compound	case	functional	off-center displacement of Ni [Å]
diamond (C)	substitutional nickel impurity (Ni_C), charge +2	r2SCAN	0.00